First-principles data

Formula, Symmetry, Theory, Result
CaIBr, R-3, DFT (PBE), computed direct gap E_g^dir 4.08 eV
BaCuO2I, Cmcm, HSE06 hybrid DFT, cell volume per atom 24.1 Å^3/atom